Calculated properties

crystal, symmetry, system, theory, formation energy with Fermi level in mid gap [eV]
Ag1 Cd2 Ga1 Se4, I-42m, "selenium vacancy (V(Se)), Δμ at the growth limit of lowest defect ΔHf", r2SCAN+rVV10 with HSE06 band edges, 2.17